| crystal | space group | functional | result |
|---|---|---|---|
| Ni3Pd | I4/mmm | r2SCAN | d_NN(Ni–Ni) 2.55 Å; NN Ni–Pd separation 2.55 Å |
| HgFeNpO6 | P42nm | r2SCAN+U | NN Np–O separation 1.96 Å; NN Fe–O separation 1.97 Å; NN Hg–O separation 2.21 Å |
| C13H12AlCl3N2 | P-1 | r2SCAN+rVV10 | NN N–H separation 1.02 Å; NN H–C separation 1.08 Å; NN N–C separation 1.32 Å; d_NN(C–C) 1.39 Å; NN N–Al separation 1.87 Å; NN Al–Cl separation 2.13 Å |
| HgOsBr6 | C2/c | r2SCAN+rVV10 | NN Os–Br separation 2.42 Å; NN Hg–Br separation 2.70 Å |
| Tl3MnIn3Br8 | R-3m | r2SCAN+U+rVV10 | NN Mn–Br separation 2.73 Å; NN In–Br separation 3.24 Å; NN Tl–Br separation 3.27 Å |
| Pb2MnNpO6 | P21/c | r2SCAN+U | NN Np–O separation 2.07 Å; NN Mn–O separation 2.14 Å; NN Pb–O separation 2.50 Å |
| Sr2SI2 | R-3m | r2SCAN+rVV10 | NN Sr–S separation 3.07 Å; NN Sr–I separation 3.23 Å |
| RbPuCl6 | P-31c | r2SCAN+rVV10 | NN Pu–Cl separation 2.51 Å; NN Rb–Cl separation 3.31 Å |
| LaMn2Al2C | P4/mmm | r2SCAN | NN Mn–C separation 2.06 Å; NN Mn–Al separation 2.59 Å; NN La–C separation 2.91 Å |
| ordered AuSn0.5Ge0.5 | R-3m | r2SCAN | NN Au–Ge separation 2.68 Å; NN Au–Sn separation 2.85 Å |
| Y2ScCu4Si4 | Immm | r2SCAN | NN Cu–Si separation 2.40 Å; NN Sc–Si separation 2.85 Å; NN Y–Cu separation 2.90 Å |
| HfZrCu | P4/mmm | r2SCAN | NN Hf–Cu separation 2.83 Å; NN Zr–Cu separation 2.86 Å |
| Sr2Zn3AlGe4 | P-4m2 | r2SCAN | NN Zn–Ge separation 2.50 Å; NN Al–Ge separation 2.62 Å; NN Sr–Zn separation 3.35 Å |
| Ba2Sn4Bi5 | C2/m | r2SCAN+rVV10 | d_NN(Sn–Sn) 2.90 Å; NN Sn–Bi separation 3.11 Å; NN Ba–Sn separation 3.60 Å |
| CoNiPd | C2/m | r2SCAN | d_NN(Co–Co) 2.29 Å; NN Co–Ni separation 2.47 Å; NN Ni–Pd separation 2.58 Å |
| Cd2AsCl2 | P21/c | r2SCAN+rVV10 | d_NN(As–As) 2.40 Å; NN Cd–Cl separation 2.48 Å; NN Cd–As separation 2.54 Å |